* ZrV5Mo6 (Immm): DFT-r2SCAN mean Bader charge (Zr) 0.98 e, mean Bader charge (V) 0.63 e, mean Bader charge (Mo) -0.69 e
* Rb2CdThS4 (P2/m): r2SCAN+rVV10 mean Bader charge (Rb) 0.80 e, mean Bader charge (Cd) 1.01 e, mean Bader charge (Th) 2.38 e, mean Bader charge (S) -1.25 e
* MnNiRh2 (I-4m2): DFT-r2SCAN mean Bader charge (Mn) 0.84 e, mean Bader charge (Ni) -0.02 e, mean Bader charge (Rh) -0.41 e
* BaZr3N4 (P6_3/mmc): DFT-r2SCAN mean Bader charge (Ba) 1.14 e, mean Bader charge (Zr) 2.13 e, mean Bader charge (N) -1.88 e
* Ti5Rh6Pd (Immm): DFT-r2SCAN mean Bader charge (Ti) 1.51 e, mean Bader charge (Rh) -1.16 e, mean Bader charge (Pd) -0.58 e
* Pb2EuI6 (R-3m): r2SCAN+rVV10 mean Bader charge (Pb) 1.00 e, mean Bader charge (Eu) 1.46 e, mean Bader charge (I) -0.58 e
* Bi2CdZrO6 (R3): DFT-r2SCAN mean Bader charge (Bi) 1.93 e, mean Bader charge (Cd) 1.32 e, mean Bader charge (Zr) 2.61 e, mean Bader charge (O) -1.30 e
* Ba8Pd5Au (I-4): DFT-r2SCAN mean Bader charge (Ba) 1.11 e, mean Bader charge (Pd) -1.51 e, mean Bader charge (Au) -1.38 e
* Y3PtGa3Si2 (P-62m): DFT-r2SCAN mean Bader charge (Y) 1.60 e, mean Bader charge (Pt) -1.68 e, mean Bader charge (Ga) -0.03 e, mean Bader charge (Si) -1.51 e
* ZrRhPtIn (I-4m2): DFT-r2SCAN mean Bader charge (Zr) 1.72 e, mean Bader charge (Rh) -0.84 e, mean Bader charge (Pt) -1.32 e, mean Bader charge (In) 0.44 e
* C11H17NO2 (P21): r2SCAN+rVV10 mean Bader charge (C) 0.10 e, mean Bader charge (H) 0.14 e, mean Bader charge (O) -1.20 e, mean Bader charge (N) -1.14 e
* La4Bi2O (I4/mmm): r2SCAN+rVV10 mean Bader charge (La) 1.26 e, mean Bader charge (Bi) -1.80 e, mean Bader charge (O) -1.43 e
* FeNi5 (C2/m): DFT-r2SCAN mean Bader charge (Fe) 0.49 e, mean Bader charge (Ni) -0.10 e
* ordered Hf0.5Ti0.5Cr2 (F-43m): DFT-r2SCAN mean Bader charge (Hf) 1.25 e, mean Bader charge (Ti) 1.28 e, mean Bader charge (Cr) -0.63 e
* C14H16CuN2O6 (P21/c): r2SCAN+rVV10 mean Bader charge (N) -1.32 e, mean Bader charge (H) 0.22 e, mean Bader charge (Cu) 1.22 e, mean Bader charge (C) 0.39 e, mean Bader charge (O) -1.26 e
* Tb2Fe17N3 (R-3m): DFT-r2SCAN mean Bader charge (Tb) 1.68 e, mean Bader charge (Fe) 0.07 e, mean Bader charge (N) -1.51 e